Q: What does DFT-r2SCAN give for Ca2CuGe2 (C2/m)?
A: The shortest bond length from Ge to its first coordination sphere is 2.503 Å and the longest Ge bond length in the first coordination shell is 3.249 Å.

Q: What does DFT-r2SCAN give for Ge₅Se₇ (#12)?
A: The shortest bond length from Ge to its first coordination sphere is 2.513 Å and the longest Ge bond length in the first coordination shell is 3.324 Å.

Task: estimate the r2SCAN+rVV10 result for Mg₂CdGeS₄ (#8) (remark: doubtful: two programs disagree under rev-vdW-DF2).
Answer: shortest bond length from Ge to its first coordination sphere 2.462 Å

Q: What does DFT-HSE06 give for monoclinic indium germanate?
A: The shortest bond length from Ge to its first coordination sphere is 1.720 Å and the longest Ge bond length in the first coordination shell is 1.752 Å.

Q: What does DFT-HSE06 give for Ba₄Sr₃MgGe₄ (#6)?
A: The shortest bond length from Ge to its first coordination sphere is 2.914 Å and the longest Ge bond length in the first coordination shell is 3.837 Å.

Q: What does DFT-HSE06 give for ordered Si₀.₅Ge₂.₅N₄ (#6)?
A: The shortest bond length from Ge to its first coordination sphere is 1.815 Å and the longest Ge bond length in the first coordination shell is 1.863 Å.

Q: What does DFT-HSE06 give for ordered GeSe₀.₂₅Te₀.₇₅ (#6)?
A: The shortest bond length from Ge to its first coordination sphere is 2.595 Å and the longest Ge bond length in the first coordination shell is 3.432 Å.

Task: estimate the DFT-r2SCAN result for GeSi13 (Cm).
Answer: shortest bond length from Ge to its first coordination sphere 2.386 Å and longest Ge bond length in the first coordination shell 2.397 Å

Task: estimate the DFT-r2SCAN result for SnGe₂SeTe₂ (#8).
Answer: shortest bond length from Ge to its first coordination sphere 2.628 Å and longest Ge bond length in the first coordination shell 3.544 Å

Q: What does DFT-r2SCAN give for Ti2SiGe (C2/m)?
A: The shortest bond length from Ge to its first coordination sphere is 2.624 Å and the longest Ge bond length in the first coordination shell is 3.138 Å.